DFT results

formula & symmetry & method & solar energy absorption of an opaque layer [%] & T$_{vis}$ of a 10 nm film [%] & energy width ΔE of the hyperbolic window [eV] & mean interband ε″ (800–2500 nm) \\
\hline
rhombohedral BiSnSe & R3m & r2SCAN+rVV10 & 49 & 18 & 0.00 & 13 \\